Within ωB97M-V//r2SCAN+rVV10, NEt3 adsorbed on amorphous SiO2 with 4.1 OH per nm² (coverage 0.69 per nm², reacted: C6H16N (with H from the surface, unbound)) (remark: the same calculation in r2SCAN+rVV10 missed its lab check; one small patch, and a learned potential made the glass; the surface is metastable, as it has a lower form; other products may be lower) is found to have an adsorption energy with surface reaction, referenced to the gas-phase molecule (exothermic negative) of -1.50 eV.
RuO4 adsorbed on Si(111), with one CH3 on each top Si atom (coverage 0.87 per nm², reacted: split into RuOH (with H from the surface, on C) and 3 × O (on Si), 3 Ru-O bonds opened) was studied in rev-vdW-DF2//r2SCAN+rVV10 (remark: not checked against measurements; other products may be lower), where its adsorption energy with surface reaction, referenced to the gas-phase molecule (exothermic negative) equals -3.45 eV.